{"compound": "hexagonal NbSi2 (niobium disilicide)", "space_group": "P6222", "system": "magnesium diffusing interstitially", "method": "DFT-r2SCAN", "Mg magnetic moment in the lowest-energy configuration [Bohr magnetons]": 0, "ground-state relaxation volume [Å³]": 22.8, "d_min(Mg-Si) in the lowest-energy configuration [Å]": 2.32, "d_min(Mg-Nb) in the lowest-energy configuration [Å]": 2.55}
{"compound": "hexagonal Ti2AlN", "space_group": "P63/mmc", "system": "magnesium diffusing interstitially", "method": "DFT-r2SCAN", "remark": "a structure wasn't relaxed in its final electronic state", "Mg magnetic moment in the lowest-energy configuration [Bohr magnetons]": 0, "ground-state relaxation volume [Å³]": 16.9, "d_min(Mg-Ti) in the lowest-energy configuration [Å]": 2.83, "d_min(Mg-Al) in the lowest-energy configuration [Å]": 2.96}